DFT (PBE) run on HgMgSeTe (R3m) finished: formation energy per atom = -0.61 eV per atom